Computed values

- hexagonal 4H-SrHfO3, P31c structure at its equilibrium lattice parameters: HSE06 on r2SCAN+rVV10 geometries (remark: not checked against measurements; the 4H hexagonal cell's phonons weren't tested) calculated band-gap energy 5.6 eV
- the 180° domain wall on (100) in polar orthorhombic (Pca21) ZrO2, with the tetragonal pattern kept and the polar layers shifted by half a cell, at -2% biaxial strain across the polar axis: HSE06 on r2SCAN+rVV10 geometries (remark: not checked against measurements) calculated band-gap energy (of a single domain, on the supercell's k-mesh) 5.5 eV, calculated band-gap energy (with the walls, on the supercell's k-mesh) 5.5 eV, valence band maximum referenced to the monodomain VBM 0.04 eV, conduction band minimum relative to that of a single domain 0.03 eV
- rock salt-type AlN:Mg,Si (4.17% Mg, 4.17% Si, relative to all cations), zero stress, one Al44Mg2Si2N48 special quasirandom structure (SQS): LDA (remark: the same calculation in HSE06 missed its lab check) calculated band-gap energy (counting any defect levels) 4.0 eV
- wurtzite AlN co-doped with Ca (8.33% of cation sites) and Si (8.33% of cation sites), (0001) layer, -3% biaxial strain, one quasi-random Al40Ca4Si4N48 structure, lowest polarization-inversion path found with no constraint on the path, 48 formula units: HSE06 on r2SCAN+rVV10 geometries calculated band-gap energy (at the transition state) 4.3 eV
- polar orthorhombic (Pca21) Hf0.5Zr0.5O2 with S on 3.12% of the anion sites, stress-free, one quasi-random Hf16Zr16O62S2 cell, uniform polarization reversal with the polar and spacer layers swapping roles: HSE06 on r2SCAN+rVV10 geometries calculated band-gap energy (at the transition state) 3.9 eV
- Y-doped wurtzite Al0.67Sc0.33N with Y on 16.7% of cation sites, (0001)-oriented film at -1% biaxial strain, single Al24Sc16Y8N48 special quasirandom structure: HSE06 on r2SCAN+rVV10 geometries (remark: this method missed its lab check) calculated band-gap energy (counting any defect levels) 4.0 eV
- Gd-doped wurtzite GaN with Gd on 33.3% of cation sites, (0001)-oriented film at +1% biaxial strain, single Ga32Gd16N48 special quasirandom structure: HSE06 on r2SCAN+rVV10 geometries (remark: this method missed its lab check; 4f levels left out) calculated band-gap energy (counting any defect levels) 2.8 eV
- (010) 180° domain wall in orthorhombic Pca21 Hf0.5Zr0.5O2, with the tetragonal pattern reversed and the polar layers shifted by half a cell, cations ordered in planes that alternate along a: HSE06 on r2SCAN+rVV10 geometries (remark: not checked against measurements) calculated band-gap energy (of a single domain, on the supercell's k-mesh) 5.7 eV, calculated band-gap energy (with the walls, on the supercell's k-mesh) 5.0 eV, valence band maximum referenced to the monodomain VBM 0.46 eV, conduction band minimum relative to that of a single domain -0.26 eV
- non-polar orthorhombic (Pbcn) Hf0.5Zr0.5O2 with Ti on 12.5% of the cation sites, stress-free, one quasi-random Hf14Zr14Ti4O64 cell: PBEsol (remark: not checked against measurements) calculated band-gap energy (counting any defect levels) 3.4 eV
- P21/c ZrO2 with 6.25% of the cations replaced by Al and 6.25% by Ta, zero stress, one Zr28Al2Ta2O64 special quasirandom structure (SQS): HSE06 (remark: not checked against measurements) calculated band-gap energy (counting any defect levels) 5.2 eV
- HfO2 (polar orthorhombic Pca2₁) doped with Ca on 3.12% of the cation sublattice and charge-balanced by vacancies on 1.56% of O sites, (001) film, -1% biaxial strain, Hf31CaO63 SQS cell, homogeneous polarization switching via Pbcm with O crossing the cation planes: HSE06 on r2SCAN+rVV10 geometries calculated band-gap energy (at the transition state) 4.8 eV
- HfO2 (polar orthorhombic Pca2₁) doped with Ba on 3.12% of the cation sublattice and charge-balanced by vacancies on 1.56% of O sites, ε_xx = ε_yy = +2% referred to the polar phase's (111) plane, this phase's own lowest-energy orientation, one SQS realization, Hf31BaO63: r2SCAN (remark: not checked against measurements) calculated band-gap energy (counting any defect levels) 4.5 eV
- polar orthorhombic (Pca21) ZrO2 with Al on 3.12% of the cation sites, Y on 3.12% of the cation sites and compensating vacancies on 1.56% of the O sites, stress-free, one quasi-random Zr30AlYO63 cell: HSE06 (remark: not checked against measurements) calculated band-gap energy (counting any defect levels) 5.3 eV
- wurtzite AlN co-doped with Be (16.7% of cation sites) and Sn (16.7% of cation sites), zero stress, one Al32Be8Sn8N48 special quasirandom structure (SQS): HSE06 (remark: this method missed its lab check) calculated band-gap energy (counting any defect levels) 3.3 eV
- rock salt ZnO with uncompensated vacancies on 6.25% of the O sites, stress-free, Zn48O45 cell: HSE06 on r2SCAN+rVV10 geometries (remark: this method missed its lab check; an electronic state is unsure) calculated band-gap energy (counting any defect levels) 1.0 eV
- rock salt-type ZnO:Li,Ga (4.17% Li, 4.17% Ga, relative to all cations), zero stress, one Zn44Li2Ga2O48 special quasirandom structure (SQS): r2SCAN (remark: the same calculation in HSE06 missed its lab check) calculated band-gap energy (counting any defect levels) 1.6 eV
- Sc-doped wurtzite GaN with Sc on 20.8% of cation sites, zero stress, one Ga38Sc10N48 special quasirandom structure (SQS): HSE06 (remark: this method missed its lab check) calculated band-gap energy (counting any defect levels) 3.6 eV
- polar orthorhombic (Pca21) HfO2 with Ti on 6.25% of the cation sites, (111) film at -1% biaxial strain, one quasi-random Hf30Ti2O64 cell: PBEsol (remark: not checked against measurements) calculated band-gap energy (counting any defect levels) 3.0 eV
- ZrO2 (polar orthorhombic Pca2₁) doped with Sr on 3.12% of the cation sublattice and charge-balanced by vacancies on 1.56% of O sites, ε_xx = ε_yy = -3% referred to the polar phase's (001) plane, this phase's own lowest-energy orientation, one SQS realization, Zr31SrO63: LDA (remark: not checked against measurements) calculated band-gap energy (counting any defect levels) 3.6 eV
- zinc blende Al0.67Sc0.33N with In on 8.33% of the cation sites, stress-free, one quasi-random Al28Sc16In4N48 cell: r2SCAN (remark: the same calculation in HSE06 missed its lab check) calculated band-gap energy (counting any defect levels) 3.3 eV
- tetragonal (P42/nmc) ZrO2 with Y on 6.25% of the cation sites and Nb on 6.25% of the cation sites, clamped to the polar phase's (001) plane at -2% biaxial strain, in its own lowest orientation, one quasi-random Zr28Y2Nb2O64 cell: HSE06 on r2SCAN+rVV10 geometries (remark: not checked against measurements) calculated band-gap energy (counting any defect levels) 4.8 eV
- BaSnO3 with the perovskite structure, epitaxial (001) film, +2% in-plane biaxial strain, P4/mmm symmetry: DD-PBE0 on r2SCAN+rVV10 geometries (remark: not checked against measurements) calculated band-gap energy 2.4 eV
- TiO2 (rutile), (100) film strained 50% of the way to the lattice of SnO2, space group Pnn2: HSE06 on r2SCAN+rVV10 geometries (remark: not checked against measurements) calculated band-gap energy 3.6 eV
- antipolar orthorhombic (Pbca) Hf0.5Zr0.5O2 with Lu on 6.25% of the cation sites and compensating vacancies on 1.56% of the O sites, stress-free, one quasi-random Hf15Zr15Lu2O63 cell: r2SCAN (remark: not checked against measurements) calculated band-gap energy (counting any defect levels) 4.0 eV
- HfO2 (polar orthorhombic Pca2₁) doped with Sr on 3.12% of the cation sublattice and charge-balanced by vacancies on 1.56% of O sites, ε_xx = ε_yy = +2% referred to the polar phase's (111) plane, this phase's own lowest-energy orientation, one SQS realization, Hf31SrO63: r2SCAN+rVV10 (remark: not checked against measurements) calculated band-gap energy (counting any defect levels) 4.2 eV
- tetragonal (P42/nmc) ZrO2 with Dy on 12.5% of the cation sites and compensating vacancies on 3.12% of the O sites, stress-free, one quasi-random Zr28Dy4O62 cell: PBEsol (remark: not checked against measurements; 4f levels left out) calculated band-gap energy (counting any defect levels) 3.9 eV
- (31-40) 180° domain wall in wurtzite ZnO, kinked IDB*, kink spacing 3½ cells, migrating by kink motion, -4% biaxial strain perpendicular to the polar axis: r2SCAN+rVV10 (remark: not checked against measurements; small changes of the gap are unreliable) calculated band-gap energy (of a single domain, on the supercell's k-mesh) 1.1 eV, calculated band-gap energy (with the walls, on the supercell's k-mesh) 1.1 eV, valence band maximum referenced to the monodomain VBM 0.06 eV, conduction band minimum relative to that of a single domain 0.05 eV
- t-phase HfO2 (P42/nmc) with 12.5% Sc (cation-site basis) and 3.12% compensating O vacancies (O-site basis), ε_xx = ε_yy = +2% referred to the polar phase's (111) plane, this phase's own lowest-energy orientation, one SQS realization, Hf28Sc4O62: HSE06 on r2SCAN+rVV10 geometries (remark: not checked against measurements; the tetragonal cell is distorted, and is tetragonal only on average) calculated band-gap energy (counting any defect levels) 5.9 eV
- Sc-doped wurtzite GaN with Sc on 41.7% of cation sites, (0001) film with ε_xx = ε_yy = 0% in the film plane, one Ga28Sc20N48 SQS supercell, all dipoles reversed together via the layered hexagonal structure: HSE06 on r2SCAN+rVV10 geometries calculated band-gap energy (at the transition state) 3.0 eV
- antipolar Pbca-Hf0.25Zr0.75O2 with 3.12% of the host cations replaced by cerium, zero stress, one Zr24Hf7CeO64 special quasirandom structure (SQS): HSE06 on r2SCAN+rVV10 geometries (remark: not checked against measurements) calculated band-gap energy (counting any defect levels) 4.2 eV
- parallel bilayer of WSi2N4 on MoSi2N4 in AbBcBbA BcCaCcB stacking, sites labeled bottom to top, uppercase for anions and lowercase for cations, strained to the same lattice parameter: HSE06 on r2SCAN+rVV10 geometries (remark: not checked against measurements) calculated band-gap energy 2.2 eV
- tetragonal (P42/nmc) ZrO2 with Ce on 3.12% of the cation sites, stress-free, one quasi-random Zr31CeO64 cell: LDA (remark: not checked against measurements) calculated band-gap energy (counting any defect levels) 2.6 eV